First-principles data

a ferroelectric Pca2_1 Hf0.5Zr0.5O2(001) film sandwiched between Mo(110) electrodes under short-circuit conditions (8 cation planes thick, ordered alloy, bcc Mo strained to fit the film, abrupt single-domain model, polarization counted from cubic fluorite, with 1/2 O removed and 1/2 N added for each outermost cation at its top interface, polarized away from the top interface) was studied in LDA on r2SCAN+rVV10 geometries (remark: not checked against measurements; includes any change in the interface's reconstruction), where its energy change from the stoichiometric interface (relative to O2 and N2 at 0 K, uncorrected) equals 2.19 eV per O replaced.